DFT results

LAK on r²SCAN+rVV10 geometries gives γ-InSe (R3m) doped with P on 3.12% of the Se sites (5.3×10²⁰ cm⁻³) (bulk van der Waals crystal, ordered neutral dopants on the site next to 3 In in the layer's lower half along z, lattice fixed at undoped-host r2SCAN+rVV10 values, 3m site, without spin-orbit coupling) (remark: not checked against measurements; another form is close in energy, and other methods may prefer it) a hole–dopant coupling strength (RMS matrix element × cell volume, Δk = 0.52 Å⁻¹, 0.36 eV from the VBM) of 210 eV Å³.
LAK on r²SCAN geometries predicts that Be-doped AlP (F-43m, 6.25% of Al sites substituted, 1.5×10²¹ cm⁻³) (neutral dopants in a periodic supercell, undoped r2SCAN lattice parameters, without SOC) (remark: not checked against measurements) has a hole–dopant coupling strength (RMS matrix element × cell volume, Δk = 0.81 Å⁻¹, 0.16 eV from the VBM) of 40 eV Å³.
HSE06 on r²SCAN geometries predicts that Be-doped BAs (F-43m, 6.25% of B sites substituted, 2.3×10²¹ cm⁻³) (neutral dopants in a periodic supercell, undoped r2SCAN lattice parameters, without SOC) (remark: not checked against measurements) has a hole–dopant coupling strength (RMS matrix element × cell volume, Δk = 0.93 Å⁻¹, 0.52 eV from the VBM) of 83 eV Å³.
LAK on r²SCAN geometries gives Be-doped GaSb (F-43m, 6.25% of Ga sites substituted, 1.1×10²¹ cm⁻³) (periodic doping, neutral charge state, lattice vectors held at pristine r2SCAN+rVV10 values, SOC off) (remark: not checked against measurements) a hole–dopant coupling strength (RMS matrix element × cell volume, Δk = 0.73 Å⁻¹, 0.32 eV from the VBM) of 17 eV Å³.